Simulation summary

Q: What does r²SCAN+rVV10 give for SnCuAg<sub>2</sub>Se<sub>3</sub>S (Cm, monoclinic)?
A: The formation energy is -0.25 eV/atom.